compound	space group	case	functional	result
NiReB2	Amm2, #38	-	GGA-PBEsol	minimum optical phonon frequency ω_min at the Γ point (imaginary modes negative) 134.1 cm-1
CuNiNb	I4mm, #107	-	r2SCAN meta-GGA	minimum optical phonon frequency ω_min at the Γ point (imaginary modes negative) 156.7 cm-1
sodium hexachlorotitanate(IV)	P-3m1, #164	-	r2SCAN meta-GGA	minimum optical phonon frequency ω_min at the Γ point (imaginary modes negative) -77.73 cm-1; one-third of the trace of the high-frequency dielectric tensor 3.055; static refractive index n(0) averaged over directions 1.748
TaNbAs4	Cm	+1.5% uniaxial strain along [001]	r2SCAN meta-GGA	minimum optical phonon frequency ω_min at the Γ point (imaginary modes negative) 129.4 cm-1
KYSe2	P-3m1, #164	-	GGA-PBEsol	minimum optical phonon frequency ω_min at the Γ point (imaginary modes negative) 81.53 cm-1; lattice thermal conductivity (κxx + κyy + κzz)/3 at 300 K 3.681 W/(m K); κL perpendicular to c at 300 K 4.639 W/(m K); κL,c(300 K) 1.764 W/(m K); average κL at 300 K (isotopically pure) 3.745 W/(m K)
ZrAg3KSe4	P-43m, #215	-	GGA-PBEsol	minimum optical phonon frequency ω_min at the Γ point (imaginary modes negative) 40.49 cm-1; one-third of the trace of the high-frequency dielectric tensor 5.542; static refractive index n(0) averaged over directions 2.354; extraordinary minus ordinary refractive index 0.000
Zr2TiAl	Fm-3m	-	PET-OMat-S (machine-learned potential)	minimum optical phonon frequency ω_min at the Γ point (imaginary modes negative) 146.6 cm-1
Cd5Hg2S6Se	Imm2	+2% uniaxial strain along [100]	r2SCAN meta-GGA	minimum optical phonon frequency ω_min at the Γ point (imaginary modes negative) 18.80 cm-1
KRbO	R-3m, #166	-	GGA-PBEsol	minimum optical phonon frequency ω_min at the Γ point (imaginary modes negative) 81.37 cm-1; lattice thermal conductivity (κxx + κyy + κzz)/3 at 300 K 1.740 W/(m K); κL perpendicular to c at 300 K 1.773 W/(m K); κL,c(300 K) 1.674 W/(m K); average κL at 300 K (isotopically pure) 1.743 W/(m K); one-third of the trace of the high-frequency dielectric tensor 3.401
Ti2VAu	P42/mmc	-	PET-MAD-S 1.6 (machine-learned potential)	minimum optical phonon frequency ω_min at the Γ point (imaginary modes negative) 96.99 cm-1
IrRu2W	P4/mmm, #123	-	BEEF-vdW	minimum optical phonon frequency ω_min at the Γ point (imaginary modes negative) 89.96 cm-1
Sr3Zn2P4	C2/m	-	PET-MAD-S 1.6 (machine-learned potential)	minimum optical phonon frequency ω_min at the Γ point (imaginary modes negative) 91.27 cm-1
K3HCl2	P-3m1, #164	on the lattice of Rb3HCl2	GGA-PBEsol	minimum optical phonon frequency ω_min at the Γ point (imaginary modes negative) 47.12 cm-1; one-third of the trace of the high-frequency dielectric tensor 2.402; static refractive index n(0) averaged over directions 1.550; extraordinary minus ordinary refractive index -0.006
ZnZrTa	Cmme	-	GGA-PBEsol	minimum optical phonon frequency ω_min at the Γ point (imaginary modes negative) 40.15 cm-1
HfRuSn	F-43m	-	DFT-LDA	minimum optical phonon frequency ω_min at the Γ point (imaginary modes negative) 150.0 cm-1
Cu2Mg2Eu3P4	P-3m1, #164	-	r2SCAN meta-GGA	minimum optical phonon frequency ω_min at the Γ point (imaginary modes negative) 57.26 cm-1
Zn3SrO4	Pm-3m, #221	-	AM05	minimum optical phonon frequency ω_min at the Γ point (imaginary modes negative) -188.9 cm-1
B3As2Sb	P-4m2, #115	-	PET-MAD-S 1.6 (machine-learned potential)	minimum optical phonon frequency ω_min at the Γ point (imaginary modes negative) 94.27 cm-1
SnGeSi6	Pmm2, #25	-	GGA-PBEsol	minimum optical phonon frequency ω_min at the Γ point (imaginary modes negative) 68.52 cm-1
Ca3As2P	P-62m, #189	+1.5% uniaxial strain along [0001], other dimensions held	HSE06 hybrid DFT	minimum optical phonon frequency ω_min at the Γ point (imaginary modes negative) 89.24 cm-1
indium orthoniobate	Cmcm, #63	-	GGA-PBEsol	minimum optical phonon frequency ω_min at the Γ point (imaginary modes negative) 104.5 cm-1; one-third of the trace of the high-frequency dielectric tensor 3.904; static refractive index n(0) averaged over directions 1.976
ZnMg2N2	C2/m, #12	-	r2SCAN meta-GGA	minimum optical phonon frequency ω_min at the Γ point (imaginary modes negative) 107.5 cm-1; lattice thermal conductivity (κxx + κyy + κzz)/3 at 300 K 8.631 W/(m K); average κL at 300 K (isotopically pure) 8.875 W/(m K)
BaMgOS	P63mc	on the lattice of BaCdOS	GGA-PBEsol	minimum optical phonon frequency ω_min at the Γ point (imaginary modes negative) 43.98 cm-1; one-third of the trace of the high-frequency dielectric tensor 4.122; static refractive index n(0) averaged over directions 2.030; extraordinary minus ordinary refractive index -0.097
xenon(II) fluoride	I4/mmm, #139	at 2 GPa	rVV10	minimum optical phonon frequency ω_min at the Γ point (imaginary modes negative) 153.5 cm-1
Na2RbSbSeS3	Cm, #8	on the lattice of CsNa2SbSeS3	GGA-PBEsol	minimum optical phonon frequency ω_min at the Γ point (imaginary modes negative) 51.94 cm-1; one-third of the trace of the high-frequency dielectric tensor 4.075; static refractive index n(0) averaged over directions 2.019
Gd3ScC	Pm-3m	-	MACE-MPA-0 (machine-learned potential)	minimum optical phonon frequency ω_min at the Γ point (imaginary modes negative) 78.37 cm-1
Hg2CaSb2	P-3m1, #164	-	GGA-PBEsol	minimum optical phonon frequency ω_min at the Γ point (imaginary modes negative) 28.78 cm-1
Ga2Zn2MgO6	R3m, #160	-	GGA-PBEsol	minimum optical phonon frequency ω_min at the Γ point (imaginary modes negative) 57.70 cm-1; one-third of the trace of the high-frequency dielectric tensor 4.238; static refractive index n(0) averaged over directions 2.059; extraordinary minus ordinary refractive index -0.017
chalcopyrite magnesium silicon diphosphide	-	+2% uniaxial strain along [100]	GGA-PBEsol	minimum optical phonon frequency ω_min at the Γ point (imaginary modes negative) 115.8 cm-1; lattice thermal conductivity (κxx + κyy + κzz)/3 at 300 K 16.50 W/(m K); κL perpendicular to c at 300 K 17.48 W/(m K); κL,c(300 K) 14.55 W/(m K); average κL at 300 K (isotopically pure) 16.82 W/(m K)
PdNi2Ge	P4/mmm, #123	-	GGA-PBEsol	minimum optical phonon frequency ω_min at the Γ point (imaginary modes negative) 103.2 cm-1
BaMg3La2	P4/mmm	-1.5% uniaxial strain along [110]	r2SCAN meta-GGA	minimum optical phonon frequency ω_min at the Γ point (imaginary modes negative) 57.23 cm-1
AuNb3	Pm-3n, #223	-	PET-OMat-S (machine-learned potential)	minimum optical phonon frequency ω_min at the Γ point (imaginary modes negative) 65.86 cm-1